First-principles data

[HSE06@PBE] SnGeBi4Te8, sheet: calculated energy gap = 0.53 eV
[HSE06@PBE] rock-salt BaSe (Fm-3m): calculated energy gap = 2.81 eV; vs observed: band gap 3.7 eV